r²SCAN, for the best-conducting or the mean polarisation run on LiMgIn (P63/mmc) finished: lowest plasmon excitation energy (polarization-averaged or polarized along the best-conducting direction) = 11.41 eV